1. La3Y (space group P6_3/mmc, No. 194), point defect Lu_Y, 1 in 6: DFT-PBE density of states within about 0.4 eV of the Fermi level 1.762 states/eV per atom
2. Ga2Al4P2Sb3As (space group P1, No. 1): MACE-MPA-0+D3(BJ) (machine-learned potential) bulk modulus 74 GPa